orthorhombic CaCuOS (Pmmm), at p = 5 GPa
functional: PBEsol
volume: 15 Å³/atom

rhombohedral Ag$_2$HN (R3m)
functional: PBE
volume: 14 Å³/atom

trigonal F$_6$Rb$_2$Re (P$\bar{3}$m1)
functional: PBE
formation energy: -2.5 eV/atom

monoclinic GeO$_8$Si$_2$Sn (Pm), at p = 7.5 GPa
functional: B3LYP
calculated band gap: 4.5 eV